Simulation summary

V-Mn compound V2Mn3 (space group Fmmm, #69) | LDA | N(E) within ~0.4 eV of EF 1.160 states/eV per atom